HSE06 gives SnAuHo (P6<sub>3</sub>mc, hexagonal) (remark: 4f levels left out) a theoretical energy gap of 0.00 eV.
r²SCAN gives TmNiAl4 (Cmcm) (remark: 4f levels left out) a theoretical energy gap of 0.00 eV.
HSE06 predicts that C<sub>7</sub>H<sub>3</sub>NF<sub>2</sub> (P-1, triclinic) has a theoretical energy gap of 4.48 eV.
r²SCAN gives GaNi<sub>4</sub>La<sub>2</sub>Si (P-3m1, trigonal) a theoretical energy gap of 0.00 eV.
r2SCAN+U gives VLi<sub>2</sub>NaF<sub>6</sub> (R3, rhombohedral) a theoretical energy gap of 1.92 eV.
r²SCAN predicts that NaLi2(NH)(NH2) (Pm) has a theoretical energy gap of 1.66 eV.
HSE06 predicts that Ba3ThF10 (Cmcm) has a theoretical energy gap of 8.79 eV.
r2SCAN+rVV10 predicts that SnAgTe<sub>3</sub> (C2/m, monoclinic) has a theoretical energy gap of 0.00 eV.